Calculated properties

| Compound | Case | Theory | Quadrupole coupling eQVzz/h of ⁶⁹Ga [MHz] | Net spin on the atom (in its Voronoi cell) [electrons] |
|---|---|---|---|---|
| gallium(III) nitride | Ru dopant on a Ga site (Ru_Ga), charge +2, spin 1/2, about Cs symmetry, nucleus: Ga with 4 N at 1.92 to 2.03 Å, 3.2 Å from the atom with the most spin, mean of 2 alike | PBEsol on HSE06 geometries | 26.2 | 0.004 |